Computed values

Crystal, Space group, Case, experimental value, Method, Calculated band gap [eV]
GeSi3C3Sn, P3m1, -1.6% uniaxial strain along [11-20], -, PBE, 0.00
Mn7PtPd6, P4/mmm, -, -, PW91, 0.00
Co3Ag3Sn2, "R3m, no. 160", -, -, WC, 0.00
ordered WSe1.75Te0.25, "P3m1, no. 156", +3% biaxial strain parallel to (0001), -, PBE+D3(BJ), 0.37
CdMg4O5, I-4m2, -, -, HSEsol, 3.26
graphite (carbon), "P63/mmc, no. 194", +1% biaxial (0001) strain at constant perpendicular cell length, "unstrained C (graphite, P63/mmc): band gap 0.0 eV (0 K)", HSE06, 0.00
ordered Ta1.5Nb1.5Si2, "Amm2, no. 38", +0.8% biaxial strain parallel to (001), -, r2SCAN, 0.00
CuAu-ordered Al0.5Ga0.5As, "P-4m2, no. 115", -, -, HSE06@PBE, 1.58
GeBi3SbTe7, "P3m1, no. 156", -, -, LDA, 0.35
ScGaAlN3, "P3m1, no. 156", -, -, HSE06, 3.76
NbSSe, -, "atomically thin sheet, uniaxial ΔL/L0 = +4.5% along the in-plane direction orthogonal to a shortest lattice vector", -, PBEsol, 0.00
ordered In0.625Ga0.375Se, "C2, no. 5", -, -, HSE06@PBE, 0.79
CdZn2O3, "P63mc, no. 186", "ε_[0001] = +0.8%, uniaxial", -, HSE06@PBE, 1.63
ordered GaSe0.5S0.5, "P3m1, no. 156", -, -, PBE+D3(BJ), 1.12
NaAgO, "P42/mmc, no. 131", -, -, PBEsol, 0.00
Na2Cu4S3, "C2/m, no. 12", +2.4% biaxial (010) strain at constant perpendicular cell length, -, LDA, 0.00